Computed values

Formula, System, Method, Remark, "Infrared intensity (per cell, field normal to the surface) [km/mol]"
alpha-cristobalite SiO2 (101) surface carrying 4.9 × 10¹⁴ NH2/cm², "band of the antisymmetric Si-N stretch of NH bonded to two Si (one mode per cell) at the reacting site after the step N-H* + SiMe3(NMe2) → N-SiMe3* + HNMe2, simulation cell of 1.6 nm²", PBEsol, not checked against measurements; one of several forms of this termination; the product may have lower forms, 140
adsorbate-free Si(100) with tilted dimers in a p(2×2) arrangement, "band of the rock of CH3 bonded to N (the 2nd highest in wavenumber of 3 such; one mode per cell) at the reacting site after the step SiMe3(NMe2) → SiMe3* + NMe2*, simulation cell of 1.2 nm²", PBEsol, not checked against measurements; the product may have lower forms, 2.3